Simulation summary

| formula | system | theory | remark | result |
|---|---|---|---|---|
| α-Al₂O₃ (0001) (hydroxylated, bridging OH: 15.3 nm⁻²) | O atom (in C8H11O2Si; bonded to C and Si; accepting an H bond from O; one of 2 alike) of the adsorbed product of the step O-H* + SiPh(OMe)3 → O-SiPh(OMe)2* + MeOH, surface concentration Γ = 0.73 nm⁻² | r2SCAN ΔSCF on r2SCAN+rVV10 geometries | its lab check passed, but had no case like this; the product may have lower forms | O 1s XPS binding energy referred to the vacuum level of the surface before adsorption and calibrated to a single measured peak 536.93 eV; oxygen 1s core-electron binding energy shift (ΔCEBE) from the same level in the substrate 2.69 eV; O 1s initial-state shift vs. the substrate line 2.06 eV; final-state component of the O 1s CLS (referenced to the substrate line) 0.63 eV |
| (101) surface of anatase TiO₂, initially clean, following adsorption of 3.4 HF nm⁻² | removal of one surface atom as TiF4(g), 1.16 nm² supercell | HSE06//r2SCAN+rVV10 | not checked against measurements; a rebuilt layer, which a real surface needn't reach; an upper bound | removal energy at the easiest site found, with any ligands taken from the surface 4.36 eV |